Relaxed structures from a DFT study of Be on Al's site at the As core of the perfect 60° dislocation in AlAs (F-43m)

They can include metastable forms and reference structures, such as a clean host or a free molecule. Learned potentials proposed many of the starting structures, and made any amorphous part.

The defect in the dipole's cell (Al287As288Be, charge -1), relaxed in r2SCAN:
576
Lattice="18.933 -19.7561 -0.9002 22.6942 19.7561 0.4501 0 0 16.0645" pbc="T T T"
As 24.822 -0.434 -0.27
As 23.023 -3.709 -0.018
Al 18.325 -2.873 -0.03
Al 25.33 -2.868 -0.015
As 20.884 -6.994 0.147
Al 23.193 -6.174 0.119
As 16.085 -3.745 0.066
As 30.356 -3.427 0.148
As 20.671 -16.877 0.213
Al 23.052 -16.05 0.2
As 23.209 -13.576 0.23
Al 25.573 -12.79 0.232
As 25.623 -10.289 0.211
Al 20.944 -9.459 0.212
Al 27.964 -9.45 0.243
As 27.973 -6.924 0.175
Al 16.264 -6.186 0.218
Al 30.309 -5.997 0.236
Al 16.14 -16.054 0.273
As 16.292 -13.597 0.332
Al 18.599 -12.751 0.265
As 18.637 -10.292 0.265
As 11.046 -0.613 0.289
Al 14.07 -9.482 0.391
As 14.006 -7.056 0.398
Al 11.594 -2.98 0.414
Al 32.898 -2.763 0.449
As 11.781 -10.299 0.518
Al 9.454 -6.353 0.623
As 40.484 -0.438 0.615
Al 35.973 0.435 0.65
As 7.138 -7.056 0.736
As 9.427 -3.972 0.745
As 33.577 -0.364 0.709
As 36.523 2.856 0.788
Al 5.172 -2.835 0.885
Al 34.49 7.047 0.906
Al 8.237 0.313 1.019
Al 32.189 3.95 0.955
As 32.171 6.349 1.01
As 5.765 -0.432 1.08
Al 1.236 0.441 1.051
As 8.86 2.75 1.126
As 29.926 3.117 1.069
Al 29.845 10.292 1.112
Al 11.348 3.45 1.236
As 11.331 6.006 1.223
Al 27.581 7.086 1.179
As 13.672 9.453 1.237
As 27.543 9.506 1.205
As 25.328 6.189 1.298
Al 13.657 6.928 1.291
As 20.681 9.448 1.329
Al 16.018 10.274 1.306
Al 22.989 10.293 1.301
As 16.088 12.763 1.31
As 23.047 12.75 1.333
Al 25.355 13.614 1.291
As 16.243 2.841 1.417
Al 18.55 3.683 1.449
Al 25.457 3.744 1.357
As 18.408 6.152 1.363
Al 20.717 6.984 1.356
Al 18.449 13.568 1.352
As 18.656 16.034 1.414
As 25.539 16.064 1.375
Al 21.037 16.885 1.419
As 14.4 -0.525 1.511
As 23.216 2.859 1.456
Al 16.642 0.387 1.622
As 21.357 -0.44 1.712
As 28.266 -0.366 1.726
Al 23.618 0.421 1.698
As 19.516 -3.715 2.001
As 26.621 -3.656 2.036
Al 21.795 -2.88 1.961
Al 30.254 0.921 2.005
As 24.404 -6.982 2.141
Al 19.704 -6.17 2.147
Al 14.903 -2.908 2.051
Al 28.964 -2.765 2.088
Al 19.559 -16.041 2.228
Al 22.061 -12.749 2.238
As 22.111 -10.278 2.222
Al 24.442 -9.464 2.21
As 17.423 -7.012 2.226
Al 26.73 -6.14 2.162
As 17.222 -16.904 2.269
As 19.73 -13.578 2.266
As 29.124 -10.328 2.269
Al 17.493 -9.461 2.278
As 31.482 -6.89 2.271
Al 15.195 -12.739 2.353
As 15.205 -10.301 2.384
Al 12.856 -6.25 2.418
Al 33.864 -6.139 2.413
As 12.72 -3.832 2.403
Al 10.63 -9.521 2.545
As 34.033 -3.655 2.465
Al 36.472 -2.867 2.527
As 10.597 -7.12 2.607
As 37.029 -0.442 2.647
Al 39.409 0.42 2.631
Al 6.052 -6.209 2.768
Al 8.441 -3.097 2.802
Al 32.657 0.697 2.756
Al 35.521 3.787 2.815
As 6.128 -3.78 2.877
As 33.227 3.066 2.935
As 35.593 6.214 2.896
Al 31.033 7.114 3.039
As 9.004 -0.724 3.094
As 2.304 -0.411 3.059
Al 4.695 0.432 3.08
As 5.249 2.867 3.113
Al 7.686 3.614 3.128
Al 28.776 3.909 3.106
As 30.997 9.52 3.1
As 7.79 6.113 3.153
As 28.741 6.317 3.169
Al 10.162 6.895 3.213
Al 12.507 10.329 3.227
Al 26.412 10.32 3.229
As 12.66 2.729 3.28
As 14.882 6.128 3.321
Al 24.173 7.012 3.311
As 17.192 9.445 3.322
As 24.126 9.462 3.301
Al 19.522 10.271 3.338
As 26.441 12.755 3.284
Al 13.122 0.262 3.427
As 26.608 2.907 3.368
Al 14.983 3.637 3.39
As 21.89 6.16 3.367
Al 17.211 6.965 3.36
As 19.593 12.738 3.357
Al 21.924 13.582 3.351
As 22.132 16.04 3.419
Al 24.476 16.917 3.397
As 19.765 2.859 3.479
Al 22.044 3.703 3.451
As 17.878 -0.442 3.676
As 24.822 -0.434 3.745
Al 20.146 0.411 3.68
Al 27.046 0.494 3.688
As 23.023 -3.709 3.998
Al 18.322 -2.874 3.985
Al 25.33 -2.868 4.001
Al 23.193 -6.175 4.135
As 16.081 -3.745 4.08
As 20.67 -16.876 4.23
Al 23.05 -16.047 4.225
As 23.209 -13.574 4.247
As 25.623 -10.286 4.229
Al 20.945 -9.459 4.229
As 20.885 -6.995 4.162
As 27.973 -6.923 4.192
Al 16.263 -6.187 4.233
As 30.356 -3.427 4.164
Al 16.14 -16.054 4.289
As 16.292 -13.598 4.347
Al 18.599 -12.752 4.282
Al 25.571 -12.784 4.257
As 18.637 -10.292 4.28
Al 27.965 -9.448 4.262
Al 30.309 -5.996 4.252
Al 14.068 -9.48 4.405
As 14.003 -7.052 4.411
Al 11.617 -3.005 4.441
As 11.105 -0.628 4.364
As 11.779 -10.295 4.534
Al 32.898 -2.762 4.465
Al 9.459 -6.365 4.646
As 40.482 -0.438 4.632
As 33.577 -0.363 4.725
Al 35.973 0.435 4.666
As 7.139 -7.056 4.755
As 9.443 -3.985 4.777
As 36.523 2.855 4.804
Al 5.169 -2.84 4.912
Al 34.49 7.05 4.923
Al 32.189 3.951 4.971
As 32.171 6.35 5.026
As 5.747 -0.427 5.104
Al 8.193 0.336 5.102
Al 1.231 0.443 5.073
As 8.857 2.756 5.15
As 29.926 3.119 5.086
Al 29.845 10.291 5.13
As 11.331 6.007 5.242
Al 27.582 7.086 5.195
As 27.543 9.506 5.221
Al 11.357 3.454 5.261
As 25.328 6.189 5.314
Al 13.66 6.929 5.309
As 20.682 9.448 5.345
As 13.673 9.453 5.254
Al 16.018 10.274 5.323
Al 22.989 10.293 5.317
As 16.088 12.764 5.327
Al 25.355 13.613 5.309
As 16.247 2.842 5.437
Al 25.457 3.744 5.373
As 18.41 6.153 5.38
Al 20.718 6.985 5.372
As 23.047 12.751 5.35
Al 18.449 13.568 5.369
As 18.656 16.034 5.431
As 25.537 16.065 5.394
Al 21.037 16.884 5.437
As 14.408 -0.525 5.538
As 23.216 2.859 5.472
Al 18.554 3.684 5.466
Al 16.65 0.388 5.641
As 21.358 -0.44 5.726
As 28.266 -0.366 5.742
Al 23.619 0.422 5.713
As 19.516 -3.715 6.015
Al 21.795 -2.88 5.975
Al 30.254 0.922 6.02
As 26.621 -3.656 6.052
Al 14.909 -2.912 6.071
Al 28.964 -2.765 6.104
Al 19.559 -16.04 6.247
As 22.11 -10.278 6.239
Al 24.442 -9.464 6.23
As 17.423 -7.013 6.24
As 24.404 -6.982 6.158
Al 19.704 -6.171 6.162
Al 26.73 -6.139 6.179
As 17.222 -16.903 6.285
As 19.73 -13.578 6.283
Al 22.062 -12.749 6.258
As 29.124 -10.328 6.287
Al 17.494 -9.462 6.293
As 31.482 -6.89 6.288
Al 15.195 -12.74 6.368
As 15.206 -10.302 6.397
Al 12.859 -6.256 6.439
Al 33.864 -6.138 6.43
As 12.73 -3.839 6.435
As 34.033 -3.655 6.481
Al 36.472 -2.867 6.543
Al 10.631 -9.52 6.566
As 10.598 -7.119 6.634
Al 39.409 0.421 6.65
As 37.029 -0.442 6.663
Al 6.054 -6.207 6.787
Al 8.448 -3.096 6.83
Al 32.657 0.697 6.773
Al 35.521 3.786 6.831
As 6.133 -3.776 6.899
As 35.593 6.213 6.91
As 33.227 3.066 6.951
As 9.002 -0.724 7.142
As 2.303 -0.41 7.078
Al 4.693 0.436 7.119
As 5.249 2.869 7.134
Al 28.776 3.911 7.122
Al 31.033 7.115 7.056
As 30.997 9.521 7.118
Al 7.687 3.615 7.165
As 7.79 6.114 7.173
As 28.741 6.318 7.186
Al 10.162 6.895 7.236
Al 12.507 10.329 7.245
Al 26.413 10.322 7.246
As 12.661 2.729 7.301
As 14.883 6.128 7.338
Al 24.173 7.013 7.328
As 17.193 9.446 7.338
As 24.127 9.463 7.317
As 26.443 12.757 7.302
As 26.609 2.908 7.384
Al 14.985 3.637 7.408
As 21.891 6.161 7.384
Al 17.211 6.966 7.377
Al 19.523 10.271 7.354
As 19.593 12.739 7.374
Al 21.925 13.582 7.368
As 22.133 16.04 7.437
Al 24.476 16.917 7.419
Al 13.122 0.261 7.452
As 19.766 2.86 7.497
Al 22.045 3.704 7.468
As 17.885 -0.442 7.693
Al 20.151 0.412 7.696
Al 27.046 0.495 7.705
As 24.822 -0.433 7.761
As 23.022 -3.708 8.013
Al 18.327 -2.874 8.001
Al 25.33 -2.868 8.017
As 16.089 -3.748 8.097
As 20.67 -16.877 8.247
As 25.623 -10.29 8.247
Al 20.944 -9.459 8.245
As 20.884 -6.994 8.178
As 27.973 -6.924 8.209
Al 16.266 -6.19 8.249
Al 23.193 -6.174 8.151
As 30.356 -3.427 8.18
Al 16.14 -16.053 8.305
Al 23.052 -16.05 8.251
As 23.209 -13.575 8.265
Al 18.599 -12.752 8.299
Al 25.573 -12.79 8.281
As 18.636 -10.292 8.297
Al 27.964 -9.449 8.28
Al 30.309 -5.997 8.269
As 16.292 -13.597 8.363
Al 14.071 -9.486 8.421
As 14.009 -7.061 8.427
As 11.109 -0.623 8.405
As 11.782 -10.3 8.55
Al 11.615 -3.003 8.469
Al 32.898 -2.763 8.481
As 40.484 -0.438 8.65
Al 9.458 -6.349 8.671
As 33.578 -0.364 8.741
Al 35.973 0.435 8.682
As 7.141 -7.052 8.773
As 9.437 -3.966 8.817
As 36.523 2.856 8.82
Al 5.174 -2.833 8.938
Al 34.491 7.046 8.938
Al 32.189 3.949 8.987
As 32.171 6.348 9.042
As 5.757 -0.426 9.129
Al 1.235 0.442 9.097
As 29.926 3.117 9.101
Al 29.846 10.295 9.147
Al 8.229 0.31 9.186
As 8.86 2.748 9.173
Al 27.582 7.087 9.212
As 27.544 9.508 9.238
Al 11.35 3.451 9.282
As 11.33 6.006 9.261
As 25.329 6.19 9.331
Al 13.657 6.928 9.327
As 13.673 9.453 9.27
Al 16.018 10.274 9.339
Al 22.989 10.294 9.334
As 16.088 12.764 9.343
Al 25.357 13.616 9.327
Al 25.457 3.745 9.39
As 18.41 6.153 9.397
Al 20.718 6.985 9.389
As 20.682 9.449 9.362
As 23.049 12.752 9.367
Al 18.449 13.568 9.385
As 18.656 16.034 9.447
As 25.541 16.066 9.412
As 14.421 -0.528 9.55
As 16.246 2.842 9.455
As 23.217 2.86 9.488
Al 18.552 3.685 9.483
Al 21.037 16.885 9.455
As 21.358 -0.439 9.744
Al 16.657 0.39 9.656
Al 23.619 0.422 9.73
As 28.266 -0.366 9.758
As 19.517 -3.715 10.033
Al 21.796 -2.879 9.992
Al 30.254 0.921 10.037
As 26.621 -3.656 10.068
Al 14.912 -2.914 10.086
Al 28.964 -2.765 10.12
Al 24.441 -9.463 10.245
As 24.404 -6.981 10.173
Al 19.705 -6.17 10.179
Al 26.73 -6.139 10.195
As 17.221 -16.903 10.301
Al 19.559 -16.041 10.264
As 19.729 -13.578 10.299
Al 22.062 -12.749 10.274
As 22.11 -10.277 10.255
As 29.124 -10.33 10.303
Al 17.494 -9.462 10.31
As 17.423 -7.013 10.258
As 31.481 -6.891 10.304
Al 15.195 -12.74 10.385
As 15.206 -10.302 10.416
Al 33.863 -6.139 10.446
As 12.74 -3.852 10.447
Al 12.864 -6.264 10.453
As 34.032 -3.656 10.497
Al 10.632 -9.526 10.579
As 10.603 -7.127 10.645
Al 36.471 -2.867 10.559
As 37.028 -0.442 10.68
Al 39.407 0.421 10.665
Al 6.057 -6.195 10.805
Al 32.657 0.697 10.788
Al 35.521 3.786 10.847
As 6.143 -3.769 10.921
Al 8.447 -3.025 10.865
As 35.593 6.212 10.927
As 33.227 3.065 10.967
As 2.313 -0.412 11.097
As 5.255 2.863 11.15
Al 28.776 3.909 11.138
Al 31.033 7.113 11.071
As 30.998 9.518 11.133
Al 4.717 0.422 11.161
Al 7.706 3.587 11.213
As 7.793 6.098 11.192
As 28.741 6.317 11.202
As 8.938 -0.658 11.299
As 12.652 2.724 11.319
Al 10.158 6.89 11.255
Al 24.173 7.014 11.344
As 24.129 9.464 11.334
Al 12.506 10.328 11.261
Al 26.414 10.325 11.262
As 26.447 12.76 11.318
As 26.608 2.908 11.4
Al 14.973 3.634 11.425
As 14.88 6.125 11.354
As 21.891 6.162 11.4
Al 17.209 6.964 11.393
As 17.192 9.445 11.354
Al 19.522 10.271 11.371
As 19.593 12.738 11.39
Al 21.925 13.583 11.385
Al 24.478 16.92 11.437
Al 13.115 0.254 11.452
As 19.766 2.86 11.513
Al 22.044 3.705 11.484
As 22.134 16.04 11.453
As 17.883 -0.441 11.712
Al 20.149 0.412 11.714
Al 27.046 0.495 11.721
As 24.822 -0.434 11.778
As 23.023 -3.708 12.03
Al 18.326 -2.873 12.019
Al 25.33 -2.868 12.033
As 16.087 -3.746 12.116
As 20.884 -6.994 12.195
As 27.973 -6.923 12.224
Al 23.193 -6.174 12.167
As 30.356 -3.427 12.196
As 20.671 -16.878 12.263
Al 16.14 -16.054 12.322
Al 23.055 -16.053 12.259
As 23.21 -13.576 12.28
Al 18.599 -12.752 12.314
Al 25.574 -12.788 12.289
As 18.636 -10.292 12.313
As 25.623 -10.288 12.261
Al 20.944 -9.459 12.261
Al 27.964 -9.449 12.294
Al 16.265 -6.187 12.267
Al 30.309 -5.997 12.285
As 16.292 -13.597 12.38
Al 14.07 -9.484 12.44
As 14.008 -7.058 12.448
As 11.122 -0.63 12.407
Al 11.617 -2.999 12.469
Al 32.898 -2.763 12.497
As 11.781 -10.3 12.567
Al 9.459 -6.359 12.677
As 40.481 -0.439 12.665
Al 35.972 0.435 12.698
As 7.141 -7.057 12.786
As 9.445 -3.983 12.81
As 33.576 -0.364 12.757
As 36.523 2.855 12.837
Al 5.183 -2.791 12.945
Al 32.189 3.949 13.003
Al 34.491 7.046 12.955
As 5.857 -0.415 13.135
Be 8.165 0.338 13.132
Al 1.233 0.44 13.107
As 29.926 3.117 13.118
As 32.172 6.348 13.058
As 8.836 2.614 13.183
Al 27.582 7.086 13.227
Al 29.845 10.292 13.162
Al 11.285 3.41 13.286
As 11.324 5.984 13.273
As 25.328 6.189 13.347
Al 13.647 6.918 13.341
As 13.67 9.447 13.286
As 27.543 9.506 13.253
Al 22.99 10.296 13.349
Al 25.36 13.622 13.341
Al 25.457 3.744 13.406
As 18.409 6.153 13.412
Al 20.718 6.986 13.405
As 20.683 9.45 13.377
Al 16.015 10.271 13.355
As 16.087 12.761 13.359
As 23.052 12.754 13.382
Al 18.448 13.567 13.401
As 25.552 16.072 13.425
As 16.245 2.842 13.468
As 23.216 2.86 13.504
Al 18.551 3.684 13.498
As 18.655 16.033 13.463
Al 21.036 16.884 13.469
As 14.41 -0.525 13.57
Al 16.648 0.388 13.675
Al 23.619 0.422 13.746
As 21.358 -0.439 13.761
As 28.266 -0.366 13.774
As 19.517 -3.715 14.05
Al 21.795 -2.879 14.009
As 26.621 -3.656 14.084
Al 14.907 -2.907 14.103
Al 28.964 -2.765 14.137
Al 30.253 0.922 14.055
As 24.404 -6.981 14.19
Al 19.704 -6.17 14.196
Al 26.73 -6.139 14.211
As 17.221 -16.904 14.317
Al 19.559 -16.041 14.277
As 19.729 -13.578 14.315
Al 22.062 -12.749 14.287
As 22.11 -10.278 14.271
As 29.124 -10.331 14.317
Al 17.494 -9.461 14.326
Al 24.441 -9.463 14.259
As 17.423 -7.012 14.275
As 31.481 -6.891 14.319
Al 15.195 -12.74 14.402
As 15.206 -10.302 14.433
Al 12.859 -6.252 14.472
Al 33.863 -6.139 14.462
As 12.73 -3.838 14.465
As 34.032 -3.656 14.513
Al 10.632 -9.524 14.596
Al 36.471 -2.868 14.575
As 10.601 -7.124 14.66
As 37.027 -0.442 14.696
Al 39.407 0.421 14.681
Al 6.053 -6.202 14.814
Al 8.439 -3.043 14.839
Al 32.656 0.697 14.806
As 6.135 -3.776 14.92
Al 35.521 3.785 14.864
As 35.593 6.212 14.944
As 8.963 -0.661 15.007
As 33.227 3.065 14.984
As 2.315 -0.413 15.106
Al 4.721 0.419 15.106
Al 7.705 3.589 15.145
Al 31.033 7.113 15.087
As 30.998 9.519 15.149
As 5.255 2.861 15.163
Al 28.776 3.91 15.154
As 7.792 6.099 15.198
As 28.741 6.317 15.218
As 12.651 2.73 15.319
Al 10.158 6.889 15.257
As 24.127 9.463 15.349
Al 12.506 10.327 15.275
Al 26.413 10.322 15.277
As 26.443 12.757 15.332
As 26.608 2.907 15.416
Al 14.973 3.634 15.435
As 14.88 6.125 15.368
As 21.89 6.161 15.416
Al 17.208 6.964 15.408
Al 24.173 7.013 15.36
As 17.192 9.445 15.37
Al 19.522 10.27 15.386
As 19.593 12.738 15.405
Al 21.925 13.583 15.399
Al 24.477 16.919 15.443
Al 13.091 0.262 15.466
As 19.765 2.859 15.528
Al 22.044 3.704 15.5
As 22.134 16.04 15.467
As 17.881 -0.441 15.728
Al 20.148 0.411 15.73
Al 27.045 0.494 15.737
